Simulation summary

Compound	Space group	Case	Theory	Result
BiSbTe3	#160	-	GW (G0W0 from r2SCAN)	computed bandgap 0.66 eV
CaCu2AlS4	#121	-	r²SCAN	average Bader charge of Ca 1.56 e; average Bader charge of Cu 0.61 e; average Bader charge of Al 2.35 e; average Bader charge of S -1.28 e
CaZn3V4O12	#2	-	r2SCAN+U shifted to the HSE06 gap	index of refraction at 589 nm for light polarized 25° from the c-axis 2.99; refractive index n at 34° from [100] (λ = 589 nm) 3.02; index of refraction at 589 nm for light polarized 66° from the c-axis 3.39
Rb2NaAmCl6	C2/m	-	r2SCAN+rVV10 shifted to the HSE06 gap	absorption threshold for vertical transitions at α = 1 μm⁻¹ 3.18 eV; computed excess of the optical onset over the energy gap 0.08 eV; absorption threshold for vertical transitions at α = 10 μm⁻¹ 6.91 eV; coefficient of direct absorption for 589 nm light 0.00 per μm; η_max of an ideal 0.5 μm thick solar cell (direct transitions only) 0.8 %
Li3Ho2ErSe6	#12	-	r²SCAN	average electron effective mass 0.44 m0
VMnRuSi	#216	-	r²SCAN	Re(ε) at 633 nm 28; imaginary part of the dielectric constant at a wavelength of 633 nm 49
RbNaZn2Sb2	#164	121Sb Mössbauer resonance	r2SCAN+rVV10	Sb IS vs. InSb 1.34 mm/s; quadrupolar coupling constant at the Sb nucleus 5.05 mm/s; electric field gradient Vzz at Sb -11.5 ×10²¹ V/m²; (Vxx − Vyy)/Vzz at the Sb site 0.00
OsHBrCl6	#1	-	r2SCAN+rVV10 shifted to the HSE06 gap	index of refraction at 589 nm for light polarized 21° from the c-axis 1.51; index of refraction at 24° to the b-axis for a wavelength of 589 nm 1.98; refractive index n at 40° from [100] (λ = 589 nm) 2.04